Computed values

HSE06 gives ordered Sn0.25Ge0.375Si0.375 (space group #38) a volume of 25 Å³ per atom.
PBEsol predicts that K2AlF5 (space group P4/mmm) has a lowest optical phonon at the zone centre (negative if imaginary) of 83.72 cm⁻¹, a mean electronic relative permittivity of 1.875, a long-wavelength refractive index (mean over directions) of 1.369 and a birefringence (extraordinary less ordinary index) of 0.026.